Simulation summary

Task: estimate the r2SCAN result for the α-cristobalite SiO$_{2}$ (100) surface (7.6 Å thin film).
Answer: calculated band gap 6.49 eV
In experiments on bulk SiO2 (amorphous, fused silica), the band gap is 9.0 eV (298 K).

Task: estimate the LDA result for the SnSi$_{2}$O$_{6}$ (001) surface (C2/c, No. 15) (5.1 Å thin film) (remark: doubtful: it includes the strain energy of another functional's geometry).
Answer: surface energy 1.80 J/m²

Task: estimate the LAK result for InHClF (Pmmm) (remark: doubtful: it includes the strain energy of another functional's geometry).
Answer: energy of mixing from InHF2 and InHCl2 in the P4/mmm structure -5.857 meV/atom

Q: What does PBEsol give for a neutral B interstitial in Pd6AlBBi (P-6) (27-atom cell)?
A: The density of states within about 0.4 eV of the Fermi level is 0.277 states/eV per atom.

Task: estimate the r2SCAN result for a neutral vacant gallium site (site 2 of 2) in AlGa$_{2}$In$_{3}$N$_{6}$ (Cm, No. 8) (36-atom supercell).
Answer: calculated gap between filled and empty levels 0.165 eV

Task: estimate the MACE-MPA-0 (machine-learned potential) result for the ZnPtZr$_{2}$ (110) surface (P4mm, No. 99) (9.5 Å thin film).
Answer: surface energy 1.27 J/m²

Q: What does BLYP give for O substituting for N (site 2 of 5) in Ta2W4CN5 (Cm) (20% O)?
A: The density of states within about 0.4 eV of the Fermi level is 0.334 states/eV per atom.

Task: estimate the PBE+D3(BJ) result for a neutral vacant tellurium site (6-fold site) in Sb$_{2}$Te$_{3}$ (R$\bar{3}$m, No. 166) (35-atom supercell).
Answer: mean outward shift of the defect site's first shell of neighbours -0.155 Å and largest shift of a host atom 0.188 Å